First-principles data

Within r2SCAN+rVV10, CsYHgSe$_3$ (space group #63) is found to have a vibrational free energy (50 K) of 18 meV/atom, a vibrational free energy (100 K) of 10 meV/atom, a vibrational free energy (200 K) of -20 meV/atom, a vibrational free energy (298 K) of -61 meV/atom, a vibrational free energy (600 K) of -234 meV/atom and a vibrational free energy (1000 K) of -522 meV/atom.